At the r²SCAN level, a (010)-oriented SnCu₂Tl₂Te₄ surface (Fmm2, #42) shows a surface energy per unit area of 0.17 J m-2.
According to PBEsol, the (11-1) surface of ScZr5N4 (C2/m) has a surface energy per unit area of 2.07 J m-2.
According to r²SCAN, the (20-1) surface of In4TiO8 (C2/m) has a surface energy per unit area of 0.92 J m-2.
According to r²SCAN, a (100)-oriented Mg₁₆OS₁₅ surface (I4̄3m, #217) has a surface energy per unit area of 1.30 J m-2.
At the r2SCAN+rVV10 level, a (211)-oriented surface of lanthanum monogermanide (LaGe) (Pnma, #62) (remark: perhaps lowered by a distortion) shows a surface energy per unit area of 1.02 J m-2.
At the r²SCAN level, the (130) surface of TcIr2 (Cmcm) shows a surface energy per unit area of 3.14 J m-2.
According to r²SCAN, a (010)-oriented InBiO₄ surface (Cmmm, #65) has a surface energy per unit area of 0.63 J m-2.
At the r²SCAN level, a (110)-oriented Au₄ZrSc surface (P4/mmm, #123) shows a surface energy per unit area of 1.25 J m-2.
At the r²SCAN level, a (100)-oriented Pt₈Nb surface (I4/mmm, #139) shows a surface energy per unit area of 2.21 J m-2.
At the r²SCAN level, a (211)-oriented GaZnTi₂ surface (P4/mmm, #123) shows a surface energy per unit area of 1.90 J m-2.
According to r2SCAN+rVV10, a (111)-oriented cubic Laves phase lanthanum dialuminide surface (Fd3̄m, #227) has a surface energy per unit area of 1.32 J m-2.
At the r²SCAN level, the (11-20) surface of Ba6Ni5O15 (R32) shows a surface energy per unit area of 0.73 J m-2.